First-principles data

monoclinic Mo3 S6 Te2 W1 (#6)
functional: r²SCAN+rVV10
unit-cell parameter a: 5.613 Å
b-axis lattice constant: 3.263 Å
cell parameter along the c axis: 13.16 Å

trigonal C4 Hf2 Si1 Ti1 (#156), Sc_Ti, 1 in 4
functional: r2SCAN meta-GGA
unit-cell parameter a: 3.412 Å
cell parameter along the c axis: 11.11 Å
⟨d⟩ from the doped site to its 4 NNs: 2.182 Å
volumetric strain based on volume per atom: 1.366 %

trigonal Pt1 S6 Se2 Sn3 (#156), As_Se (next to 3 Pt), 1 in 6
functional: r²SCAN+D3(BJ)
unit-cell parameter a: 3.686 Å
cell parameter along the c axis: 23.07 Å
⟨d⟩ from the doped site to its 3 NNs: 2.438 Å
volumetric strain based on volume per atom: -0.930 %

tetragonal Ga4 Sb2 Sn1 Te1 (#121), Al_Ga, 1 in 16
functional: r2SCAN meta-GGA
unit-cell parameter a: 6.172 Å
cell parameter along the c axis: 12.36 Å
⟨d⟩ from the doped site to its 4 NNs: 2.677 Å
volumetric strain based on volume per atom: 0.136 %

orthorhombic Hf2 S1 Zr1 (#63)
functional: r2SCAN meta-GGA
unit-cell parameter a: 3.586 Å
b-axis lattice constant: 10.10 Å
cell parameter along the c axis: 8.394 Å
mass density: 10.49 g/cm3
mean nearest-neighbour (NN) spacing: 2.679 Å
average bond length from S to its 9 closest atoms: 2.747 Å

hexagonal S2 V1 (#186)
functional: r²SCAN+rVV10
unit-cell parameter a: 3.179 Å
cell parameter along the c axis: 11.83 Å

tetragonal Cd5 S1 Se4 (#119), Ga_Cd (site 2 of 3), 1 in 15
functional: r2SCAN meta-GGA
unit-cell parameter a: 4.300 Å
cell parameter along the c axis: 30.35 Å
⟨d⟩ from the doped site to its 4 NNs: 2.485 Å
volumetric strain based on volume per atom: -0.205 %

orthorhombic Mn2 S4 Sn1 (#65), Br_S (5-fold site), 1 in 16
functional: r2SCAN meta-GGA
unit-cell parameter a: 7.467 Å
b-axis lattice constant: 10.37 Å
cell parameter along the c axis: 3.685 Å
⟨d⟩ from the doped site to its 5 NNs: 2.837 Å
volumetric strain based on volume per atom: 1.406 %

rhombohedral Cd1 Se2 Te2 Zn3 (#160)
functional: HSE06 hybrid DFT
unit-cell parameter a: 4.269 Å
cell parameter along the c axis: 41.81 Å
mass density: 5.449 g/cm3
mean nearest-neighbour (NN) spacing: 2.552 Å
shortest nearest-neighbor distance: 2.465 Å

tetragonal Co4 Pt5 Zn1 (#123), Fe_Pt (site 1 of 3), 5% Fe
functional: DFT (PBEsol)
unit-cell parameter a: 2.691 Å
cell parameter along the c axis: 18.06 Å
⟨d⟩ from the doped site to its 12 NNs: 2.571 Å
volumetric strain based on volume per atom: -0.670 %

PbFCl-type CeOCl (#129)
functional: DFT (PBEsol)
unit-cell parameter a: 3.972 Å
cell parameter along the c axis: 6.819 Å
measured: a = 4.08, c = 6.831 Å (PbFCl type)

triclinic Cd3 Hg3 Mg1 S7 (#1)
functional: r2SCAN meta-GGA
unit-cell parameter a: 4.155 Å
b-axis lattice constant: 9.276 Å
cell parameter along the c axis: 10.14 Å